{"formula": "tetragonal NbFeRh2", "sg": "P4/mmm, no. 123", "xc": "DFT (r2SCAN)", "reflectance at 450 nm [%]": 63, "reflectance at 550 nm [%]": 66, "reflectance at 633 nm [%]": 64, "reflectance at 650 nm [%]": 63}
{"formula": "orthorhombic LaMg2Ga4", "sg": "Immm, no. 71", "xc": "DFT (r2SCAN)", "reflectance at 450 nm [%]": 58, "reflectance at 550 nm [%]": 52, "reflectance at 633 nm [%]": 53, "reflectance at 650 nm [%]": 53}